Calculated properties

* Bi4Mg5Sr in P-3m1: PET-OMat-S+D3(BJ) (machine-learned potential) (remark: without LO-TO splitting) highest-frequency Γ mode without LO–TO splitting 234 cm-1
* ordered Hg0.2Zn0.8Te in I-4m2, pressure: 2 GPa: HSE lowest optical-branch frequency at the BZ center (negative for an imaginary mode) 25.72 cm-1
* TiY2CaO6 in R3, cell parameters taken from CaIn2TiO6: r²SCAN+D3(BJ)-ATM one-third of the trace of the high-frequency dielectric tensor 4.240, long-wavelength refractive index n∞ averaged over polarisation directions 2.059, double refraction (ne − no) -0.048
* NaZnAsO4 (sodium zinc arsenate) in I-4, +1% axial strain in the [100] direction: GGA-PBEsol lowest optical-branch frequency at the BZ center (negative for an imaginary mode) 108.1 cm-1, one-third of the trace of the high-frequency dielectric tensor 2.959, long-wavelength refractive index n∞ averaged over polarisation directions 1.720